We ran DFT-r2SCAN on AlTaW4 (space group Cmmm) and found that its formation enthalpy is 0.01 eV atom⁻¹.
When Ni₂AgAl₃ (space group P4/mmm) is calculated with PET-OMat-S (machine-learned potential), the formation enthalpy is -0.45 eV atom⁻¹.